{"compound": "tetragonal Ni9CuGe2", "space_group": "P4/mmm, #123", "method": "r²SCAN", "Re(ε) at 633 nm": -12, "imaginary permittivity ε″ at 633 nm": 24}
{"compound": "tetragonal LaMgSi", "space_group": "P4/nmm, #129", "method": "r²SCAN", "dNN(Mg–Si) [Å]": 2.78, "dNN(La–Si) [Å]": 3.23}